Simulation summary

Task: estimate the DFT-PBE result for hexagonal Zr₂As₂S [P6₃/mmc, no. 194].
Answer: calculated min. direct gap 0.700 eV

Q: What does PET-OMAD-S (machine-learned potential) give for hexagonal MgCo₆Ge₃Si₃ [P-6m2, no. 187] (under 3 GPa pressure)?
A: The volume is 11.9 A^3/atom.

Task: estimate the DFT-PBEsol result for trigonal Ta₂NbC₃ [P-3m1, no. 164].
Answer: volume 11.0 A^3/atom

Q: What does DFT-PBE give for B2 CoAl [Pm-3m, no. 221] (under uniaxial strain of +2% in the [111] direction, other dimensions fixed)?
A: The DOS within ~0.2 eV of EF is 0.466 states/eV per atom, the average Fermi velocity is 2.999 10⁵ m/s, the total energy per atom referenced to zero strain is 4.928 meV per atom and the uniaxial stress (tension positive) is 6.735 GPa.

Task: estimate the GFN1-xTB (tight binding) result for monoclinic Ga₆AlAs₆Sb [Cm, no. 8] (-0.8% (001) biaxial strain).
Answer: total energy per atom referenced to zero strain 0.936 meV per atom and average in-plane normal stress (+ tensile, − compressive) -0.773 GPa

Q: What does DFT-PBE give for Au4N3Br2Cl [C2]?
A: The volume is 20.8 A^3/atom.

Q: What does DFT-PBEsol give for rhombohedral RuCo₂NiSi₈ [R3m, no. 160] (uniaxially strained by -1.5% along [11-20])?
A: The calculated electronic band gap is 0.00 eV.

Task: estimate the DFT-PBE result for La4Ni3O8 [I4/mmm] (+2% biaxial strain in the (100) plane).
Answer: total energy per atom referenced to zero strain 7.586 meV per atom and average in-plane normal stress (+ tensile, − compressive) 4.356 GPa

Task: estimate the DFT-HSE06 result for rhombohedral PbSiAs₂ [R3m, no. 160].
Answer: calculated min. direct gap 0.763 eV

Q: What does r2SCAN+rVV10 give for tetragonal ordered Hf₀.₇₅Ti₀.₂₅O₂ [P-4m2, no. 115] (in the unit cell of Hf₃ZrO₈)?
A: The hole effective mass mh* harmonically averaged over directions is 1.547 m0.

Q: What does MACE-MPA-0 (machine-learned potential) give for trigonal ordered Mg₀.₂₅Cd₀.₂₅Zn₀.₅Se [P3m1, no. 156]?
A: The c44 is 15.64 GPa.

Q: What does MS2 give for hexagonal HfN [P6₃/mmc, no. 194]?
A: The DOS within ~0.2 eV of EF is 0.355 states/eV per atom, the average Fermi velocity is 5.105 10⁵ m/s and the energy relative to the rock-salt phase is 367.3 meV per atom.

Q: What does DFT-PBE give for hexagonal HfSiC₂ [P6₃mc, no. 186] ((0001) biaxial strain, ε∥ = +1.6%, ε⊥ = 0)?
A: The hole effective mass mh* harmonically averaged over directions is 0.503 m0.

Task: estimate the HSE06@PBE result for rhombohedral Li₂TaSbO₆ [R3, no. 146] (under 12 GPa pressure).
Answer: calculated min. direct gap 5.465 eV

Q: What does DFT-PBE give for rhombohedral Sr₂Hg₄CdTl [R-3m, no. 166]?
A: The formation energy per atom is -0.38 eV/atom.

Task: estimate the PBE+D3(BJ) result for triclinic ordered Mg₀.₂₅Cd₀.₂₅Zn₀.₅O [P1, no. 1] (remark: doubtful: it includes the strain energy of another functional's geometry).
Answer: energy relative to the Amm2 ordering -5.320 meV per atom